* RbKIrF6 (P312): r²SCAN shifted to the HSE06 gap calculated onset above band gap 1.07 eV, onset of direct absorption at 10 per μm 5.91 eV, direct absorption at 589 nm 0.00 per μm, efficiency of an ideal solar cell 0.5 μm thick by direct absorption 1.3 %